When an O atom (bonded to 1 Ga and 3 Zn; 3.51 Å from the defect) at interstitial H (charge +1; as a hydroxyl; nearest metals In at 2.6 Å, Zn at 2.7 Å, Zn at 2.7 Å, Zn at 2.7 Å and Ga at 3.3 Å) in a-InGaZnO4 at a low density of 5.24 g/cm³ is calculated with r²SCAN (remark: not checked against measurements; a learned potential made the glass; without the cell's charged background, about 0.2 eV higher per unit of positive charge; with the core hole its sign may differ), the initial-state O 1s binding-energy shift (relative to its element's mean in the defect-free film) is 0.24 eV and the initial-state O 1s binding-energy shift (relative to the same atom without the defect) is 0.23 eV.

We ran RPBE on rescaled r2SCAN geometries on mode I cleavage on (0001) in Be in P63/mmc, No. 194 (bulk interplanar distance at the cut d = 1.78 Å) (remark: not checked against measurements) and found that its relaxed work of separation (both faces together, in the 1×1 cell) is 3.26 J/m², its rigid work of separation (both faces together, unrelaxed) is 3.30 J/m² and its peak traction (in rigid separation, estimated at r2SCAN's peak opening) is 34.8 GPa.

We ran rev-vdW-DF2//r2SCAN+rVV10 on the reaction O-H* + MoCl5 → O-MoCl4* + HCl at a full inhibitor layer of 1,3-diisopropylimidazol-2-ylidene (bound by IiPr → IiPr*; 0.9 per nm²) on amorphous Al2O3 with 7.2 OH/nm² (1.11 nm² supercell) (remark: not checked against measurements; one patch of a glass that a learned potential made; the slab has a lower form) and found that its transition-state energy (relative to the separated reactants) is -1.35 eV, its activation barrier (from the adsorbed state) is 0.53 eV, its shift of the transition-state energy by the inhibitor (inhibited less uninhibited surface, each at its best site) is -0.33 eV, its reaction energy (from the separated reactants to the adsorbed products) is -2.20 eV and its reaction energy (from the separated reactants to the separated products) is -1.82 eV.

When a surface O atom (bonded to H and Si, and to Mg of the adsorbate; 0.4 Å below the adsorbate-free surface's top heavy atom) beside the adsorbed product of the step O-H* + O-Mg(C5H5)* → (O)2Mg* + CpH (earlier: MgCp2 binds at O-H and loses Cp as CpH) on amorphous SiO2 with 4.1 OH groups/nm² (adsorbed at an areal density of 0.69/nm²) is calculated with r2SCAN ΔSCF on r2SCAN+rVV10 geometries (remark: its lab check passed, but had no case like this; one small patch, and a learned potential made the glass; the surface is metastable, as it has a lower form; the product may have lower forms), the core-level O 1s binding energy (from the vacuum level of the adsorbate-free surface, calibrated to one measured line) is 540.55 eV, the core-level O 1s binding-energy shift (relative to the substrate's own line) is 2.34 eV, the initial-state part of the O 1s shift (relative to the substrate's own line) is 1.72 eV and the final-state (screening) part of the O 1s shift (relative to the substrate's own line) is 0.62 eV.

When a pair of neutral Zr and Tl atoms in vacuum (lowest-lying state found, unrestricted orbitals) is calculated with scalar-relativistic Hartree-Fock (remark: unlike r2SCAN's), the net number of unpaired spins (1.6 Å apart) is 5, the net number of unpaired spins (1.8 Å apart) is 5 and the net number of unpaired spins (2 Å apart) is 5.

When bcc W(110) with one adsorbed O atom per cell (114 Å² surface cell) is calculated with r²SCAN, the mean W-O bond length between added atoms and the substrate is 2.05 Å.

Experimentally, Si (Fd-3m) has a defect level above the valence band of 0.16 eV (for In, 300 K, acceptor). Experimentally, Si (diamond, Fd-3m) has a defect level above the valence band of 0.157 eV (for In, acceptor). When In on Si's site in diamond cubic Si in Fd-3m (net spin 1 μB at charge 0 and 0 μB at charge -1) is calculated with DD-r2SCAN (remark: depends on the cell's size), the transition level above valence band (0/-1) is 0.15 eV and the transition level below conduction band (0/-1) is 1.00 eV.

When a free-standing HfO2 slab (parent phase: polar orthorhombic Pca21, orientation: (001), cation layers: 4) ([001] polar axis, fluorine replacing oxygen 2 for 1, 2 O replaced per 26 Å² on each face, face polarity from the unrelaxed cut) is calculated with r2SCAN+rVV10 (remark: not checked against measurements), the energy of the crystal that it was cut from relative to the bulk monoclinic (P21/c) phase is 44.8 meV per cation.

When [Ru(H2O)6]^3+ + CH3O3S^- <=> [Ru(CH3O3S)(H2O)5]^2+ + H2O (aqueous) (ligand, in any protonation state: methanesulfonate) is calculated with PBE0-D3(BJ)/SMD//B3LYP-D4 with no outer waters (remark: the same calculation in ωB97M-V/SMD missed its lab check; the method's mean absolute error on like measurements is 8.8 log units), the log10 of the binding constant at 25 °C is 7.1.

When the gas-phase reaction Si(CF3)Cl3 → SiCl3 + CF3 is calculated with a collision-limit estimate on r2SCAN-D4//PBE0-D3(BJ) (remark: not checked against measurements), the log10 of an upper bound on the high-pressure rate constant in s⁻¹ (200 °C) is -15.5, the log10 of an upper bound on the high-pressure rate constant in s⁻¹ (300 °C) is -9.4 and the log10 of an upper bound on the high-pressure rate constant in s⁻¹ (400 °C) is -5.1.

We ran transition-state theory on r2SCAN+rVV10 on the reaction RuO4 → RuO3* + O* at a full inhibitor layer of butyl(dimethylamino)dimethylsilane (bound by SiMe2(nBu)(NMe2) → SiC8H20N* + ½ H2; 1.9 per nm²) on bare Ru(0001) (1.57 nm² cell, gas at 10 Pa) (remark: not checked against measurements; an unconfirmed saddle; the inhibitors move aside, over an unknown barrier; with estimated vibrations) and found that its log10 of the net rate per site in s⁻¹, ignoring competing reactions (150 °C) is 4.3, its log10 of the net rate per site in s⁻¹, ignoring competing reactions (250 °C) is 4.3 and its log10 of the net rate per site in s⁻¹, ignoring competing reactions (350 °C) is 4.2.

We ran r2SCAN+rVV10 on the reaction N-H* + Hf(OtBu)4 → N-Hf(OtBu)3* + tBuOH (Hf(OtBu)4 = tetrakis(tert-butoxo)hafnium) at a full inhibitor layer of butanal (bound by butanal → C4H8O*; 0.9 per nm²) on amorphous Si3N4 with surface densities of 4.3 NH2 and 4.3 NH per nm² (1.16 nm² supercell) (remark: not checked against measurements; its edge-sharing tetrahedra may be unusually reactive; one patch of a glass that a learned potential made; the separated products may be too high; the slab has a lower form) and found that its reaction energy (from the separated reactants to the separated products) is -0.62 eV.

We ran r²SCAN on Cu substituting for Al at the metastable form of the coincidence interface of Al-terminated θ-CuAl2(001) with N-terminated WC-type TaN(0001) (substituting on the most open Al site, one antisite atom per 1.08 nm², matched at 3:15 surface cells, rotated by 15°, TaN strained by 0.1% and -3.7%) (remark: not checked against measurements; an idealized interface, with no sites tried inside the TaN; the clean interface may be only metastable; a lower structure may exist) and found that its segregation energy from a substitutional site in bulk CuAl2 (negative if bound) is -0.48 eV.

When an O atom (bonded to 2 In and 1 Zn at 1.94 to 2.14 Å) in amorphous InGaZnO_x (In/Ga/Zn molar ratio 2/1/1) (defect-free, melt-quenched sample 4) is calculated with r2SCAN with semicore states (remark: such values missed their lab check; a learned potential made the glass), the quadrupole coupling C_Q of ¹⁷O is 5.32 MHz.

When an interstitial nitrogen atom (N_i) in monoclinic ZrO2 in P21/c, No. 14 (charge +3, C1 symmetry, local vibrational mode: the 3rd highest of 3) is calculated with r²SCAN, the share of the mode's kinetic energy (on an O 1.26 Å from the defect's N) is 0.45, the share of the mode's kinetic energy (on an O 1.28 Å from the defect's N) is 0.41 and the share of the mode's kinetic energy (on the defect's N) is 0.12.

When a defect pair of a silicon vacancy and an interstitial hydrogen atom (V_Si–H_i) in 4H-SiC (4H polytype, charge -2, spin 1/2, on the quasi-cubic site of Si, about C1 symmetry, nucleus: Si with 4 C at 1.84 to 1.90 Å, 1.84 Å from the atom with the most spin) is calculated with HSE, the net spin on the atom (in its Voronoi cell) is 0.014 electrons, the net s spin on the atom (in its PAW sphere) is -0.003 electrons, the net p spin on the atom (in its PAW sphere) is -0.008 electrons and the net d spin on the atom (in its PAW sphere) is 0.013 electrons.

When substitutional manganese on the gallium site (Mn_Ga) in β-Ga2O3 in C2/m, No. 12 (at the 4i position with 6 O nearest neighbours at 2.00 Å on average) is calculated with DD-RSH-CAM (remark: this charge state isn't settled), the distance from the Mn atom to its nearest neighbour, O (charge 0) is 1.89 Å, the displacement of the Mn atom from the lattice site (charge 0) is 0.02 Å, the distance from the Mn atom to its nearest neighbour, O (charge -1) is 2.07 Å and the displacement of the Mn atom from the lattice site (charge -1) is 0.04 Å.

When substitutional antimony on the germanium site (Sb_Ge) in zinc-blende GeSi (μi = μi(pure element) for every species) is calculated with HSE (remark: not checked against measurements), the formation energy with Fermi level in mid gap is 0.78 eV, the most stable charge with Fermi level in mid gap is 1 e and the formation energy with Fermi level at valence band top (charge +1) is 0.23 eV.

When intermetallic Sr3Sn5 in Cmcm, No. 63 (r2SCAN-optimized geometry with lattice parameters b < a < c) is calculated with GGA-PBEsol, the ballistic conductance per area (across the (001) plane) is 0.259 ×10¹⁵ S/m², the ballistic conductance per area (across the (100) plane) is 0.185 ×10¹⁵ S/m², the ballistic conductance per area (across the (010) plane) is 0.246 ×10¹⁵ S/m², the ballistic conductance per area (across the (110) plane) is 0.246 ×10¹⁵ S/m², the ballistic conductance per area (across the (101) plane) is 0.217 ×10¹⁵ S/m² and the ballistic conductance per area (across the (011) plane) is 0.258 ×10¹⁵ S/m².

When an O atom (bonded to 1 In and 3 Zn; to 1 In and 2 Zn without the defect; 3.98 Å from the defect) at interstitial H (charge -1; as a hydroxyl; nearest metals Zn at 2.4 Å, Zn at 2.5 Å, In at 2.5 Å, Zn at 2.5 Å and In at 2.9 Å) in amorphous InGaZnO_x (In/Ga/Zn molar ratio 5/1/6) is calculated with HSE06 on r2SCAN geometries (remark: such values missed their lab check; a learned potential made the glass; metals trap two of the electrons, and in HSE06 such forms are almost never as stable as charge +1; includes a lasting rearrangement of the glass), the quadrupole coupling C_Q of ¹⁷O is 4.92 MHz.

When one CO molecule in non-crystalline SiOCN with 11 atom % H (represented by Si40O40N18C10H14) (min.-energy site, 1 cell, d(center–nearest atom) = 2.73 Å in pristine glass, min. contact d(O···H) = 2.47 Å) is calculated with r2SCAN+rVV10 (remark: not checked against measurements; the glass is a bond-switching model; for the intact gas, which may also react with the glass), the solution energy (from the free gas, negative if bound) is -0.36 eV and the zero-point correction to the solution energy is 0.03 eV.

We ran r2SCAN+rVV10 on the reaction SiH2I2 → SiH2I* + I* at a full inhibitor layer of aniline (bound by aniline → C6H6N* + ½ H2; 5.4 per nm²), less one molecule per cell, on bare Cu(111) surface (1.48 nm² supercell) and found that its Bader charge of the reacting Si atom at the transition state is 2.08 e and its Bader charge of the reacting I atom at the transition state is -0.30 e.

We ran RPBE ΔSCF on r2SCAN+rVV10 geometries on an O atom (bonded to 3 Rh of the surface) of reacted O3 (split into O (on Rh) and O2 (on Rh)) on pristine Rh(111) (adsorbed at an areal density of 1.01/nm²) (remark: not checked against measurements; other products may be lower) and found that its core-level O 1s binding-energy shift (relative to O bonded to O in gaseous O3, after adding the adsorbate-free surface's work function) is -6.66 eV.

We ran RPBE//r2SCAN+rVV10 on the removal of one surface atom as Ni(g) on bare Ni(100) (0.96 nm² cell) (remark: not checked against measurements; an upper bound) and found that its removal energy (at the easiest site found, with any ligands taken from the surface) is 4.53 eV.

We ran r²SCAN on an O atom (bonded to 3 In; 3.20 Å from the defect) at an O vacancy (charge +2; the missing O was bonded to 3 In; nearest metals In at 2.1 Å, In at 2.3 Å, In at 2.5 Å, In at 2.9 Å and In at 3.4 Å) in amorphous InGaZnO_x (In/Ga/Zn molar ratio 10/1/1) (remark: not checked against measurements; a learned potential made the glass; without the cell's charged background, about 0.2 eV higher per unit of positive charge; with the core hole its sign may differ) and found that its initial-state O 1s binding-energy shift (relative to its element's mean in the defect-free film) is 0.04 eV and its initial-state O 1s binding-energy shift (relative to the same atom without the defect) is 0.34 eV.

We ran HSE on polar o-ZrO2 co-doped on the cation sublattice with Gd (3.12%) and Nb (3.12%) (zero stress, single Zr30GdNbO64 SQS, single domain, axis 1 ∥ long axis, axis 3 ∥ P (fluorite reference)) (remark: not checked against measurements) and found that its elastic constant C44 is 87 GPa, its elastic constant C55 is 79 GPa and its elastic constant C66 is 118 GPa.

We ran r2SCAN+rVV10 on rescaled r2SCAN geometries on chlorine trapped by the aluminum vacancy in intermetallic ScAl in Pm-3m, No. 221 (Cl coordination: 1 Al + 4 Sc) (remark: not checked against measurements) and found that its binding energy of interstitial Cl to the vacancy (positive if they attract, without zero-point energy) is 2.13 eV and its binding energy of interstitial Cl to the vacancy (positive if they attract, with zero-point energy from r2SCAN) is 2.14 eV.

When the dissociation of adsorbed MoO2Br2 into adsorbed MoOBr2 and O on Br-precovered Mo(110) (3.6 Br atoms per nm²) (surface cell area 1.12 nm²) is calculated with optB88-vdW//rev-vdW-DF2 (remark: the same calculation in rev-vdW-DF2 missed its lab check on clean surfaces' barriers; the layer rearranges into a higher form than its reference, and a lower one may exist), the energy of the transition state relative to the gas-phase reactant is -4.12 eV and the energy of the transition state less that on the clean surface, both relative to the gas is 0.91 eV.

We ran scalar-relativistic CCSD(T) on a pair of neutral Cr and Zr atoms in vacuum (b = 0 trajectory on the lowest electronic state found, as a function of relative translational energy) (remark: not checked against measurements) and found that its distance of closest approach (at 10 eV) is 1.405 Å, its distance of closest approach (at 30 eV) is 1.227 Å, its distance of closest approach (at 100 eV) is 1.002 Å, its distance of closest approach (at 300 eV) is 0.799 Å, its distance of closest approach (at 1000 eV) is 0.582 Å and its distance of closest approach (at 3000 eV) is 0.4018 Å.

We ran RPBE//rev-vdW-DF2 on transfer of NH from adsorbed Hf(NH) to the Hf/N-terminated HfN(100) surface, leaving Hf* (remark: the program warned about an electronic state) and found that its activation barrier from the adsorbed reactant is 2.31 eV.

We ran harmonic transition-state theory on rev-vdW-DF2 on dissociation of adsorbed AlClF into AlCl* and F* on Al-terminated Al3Ti(110) (remark: this method missed its lab check on barriers) and found that its log10 of the forward rate constant in s⁻¹ (200 °C) is 7.0, its log10 of the forward rate constant in s⁻¹ (300 °C) is 8.1, its log10 of the forward rate constant in s⁻¹ (400 °C) is 8.8 and its log10 of the backward rate constant in s⁻¹ (300 °C, per site at unit coverages) is 11.9.

When the etch step *Ag + *Cl → AgCl(g) (the Ag is an adatom, and takes Cl from the terrace) on Ag(111) with 0.9 Cl per nm² on its terrace (1.15 nm² cell) is calculated with r2SCAN+rVV10 (remark: the saddle may be that of another motion), the zero-point correction to the activation barrier is -0.01 eV.